{"compound": "O6 Si1 Zr2", "space_group": "P-1", "method": "r2SCAN", "average volume per atom [A^3/atom]": 10.7}